Q: What does HISS give for N incorporated on the S sublattice in cubic zinc monosulfide (total spin moment of 1 μB in the 0 charge state and 0 μB in the -1 charge state) (remark: such values missed their lab check)?
A: The vertical emission energy if radiative (electron capture at charge 0) is 1.19 eV and the vertical photoionization energy (hole release from charge 0) is 2.73 eV.

Q: What does r2SCAN give for a Zn atom (bonded to 4 O; 2.70 Å from the defect) at interstitial H (charge -1; as a hydroxyl; nearest metals Zn at 2.4 Å, Zn at 2.4 Å, Zn at 2.7 Å, Zn at 2.7 Å and Zn at 3.0 Å) in amorphous InZnO_x (In/Zn = 1/5) (remark: not checked against measurements; a learned potential made the glass; it may ionize in a larger cell; metals trap two of the electrons, and in HSE06 such forms are almost never as stable as charge +1; includes a lasting rearrangement of the glass; without the cell's charged background, about 0.2 eV higher per unit of positive charge; with the core hole its sign may differ)?
A: The initial-state Zn 1s binding-energy shift (relative to its element's mean in the defect-free film) is 0.06 eV and the initial-state Zn 1s binding-energy shift (relative to the same atom without the defect) is 0.09 eV.